Calculated properties

ZrH2Te (space group R3m); r²SCAN; nearest neighbours (Zr–H): 2.10 Å; nearest neighbours (H–H): 2.14 Å; nearest neighbours (H–Te): 2.72 Å